First-principles data

compound & space group & system & method & remark & result \\
\hline
Pt6Ge2Si & P-6 & - & DFT-PBE & doubtful: it includes the strain energy of another functional's geometry & E$_{f}$ -0.41 eV atom⁻¹ \\
(100) HfZrCu surface & #107 & slab thickness = 9.5 Å & DFT-PBE & - & E$_{vac}$ − E$_{F}$ 3.59 eV \\